WC predicts that Ga$_2$Zr$_8$BC (P422) (remark: doubtful: it includes the strain energy of another functional's geometry) has an energy of mixing from Zr4GaB and Zr4GaC in the P4/mcc structure of 2.107 meV/atom.